Computed values

When a freestanding Hf0.5Zr0.5O2 membrane with (001) faces and 6 cation layers, derived from the tetragonal P42/nmc polymorph (orientation given in the axes of a 3.6 × 3.6 × 5.2 Å cell, Hf planes alternating with Zr planes, 1 HF per surface, in-plane cell area 26 Å²) is calculated with r2SCAN+rVV10 (remark: not checked against measurements; the film left that phase as it relaxed, and what it became depends on the search; sensitive to the arrangement of H; the k-mesh can miss a band edge), the IP (surface with the higher vacuum level) is 7.90 eV, the ionization energy of the surface with the lower vacuum level is 7.76 eV, the depth of the conduction band minimum below the higher of the two surface vacuum levels is 3.39 eV and the electron affinity of the surface with the lower vacuum level is 3.25 eV.